Simulation summary

| formula | symmetry | system | method | remark | result |
|---|---|---|---|---|---|
| Nb on Ti's site in amorphous TiB2 | - | mean over sites | DFT (r2SCAN) | a learned potential made the glass | Bader charge of Nb 1.18 e; Bader volume of Nb 13.2 Å³; magnetic moment of Nb 0 μB; distance from Nb to its nearest atom 2.29 Å |
| TiSi | Pnma | Nb migration by the interstitial mechanism, axes b < c < a | DFT (r2SCAN) | - | Bader charge of Nb (at the transition state) -0.12 e; magnetic moment of Nb (at the transition state) 0 μB; relaxation volume (at the transition state) 27.6 Å³; shortest Nb-Ti distance (at the transition state) 2.09 Å; shortest Nb-Si distance (at the transition state) 2.43 Å |
| Sc-Al compound ScAl | Pm-3m | Nb diffusing by the vacancy mechanism, substitutional on the Sc site, paired with V_Sc | DFT (r2SCAN) | - | Bader charge of Nb (at the transition state) -0.52 e; magnetic moment of Nb (at the transition state) 0.41 μB; relaxation volume (at the transition state) -6.7 Å³; shortest Nb-Al distance (at the transition state) 2.63 Å |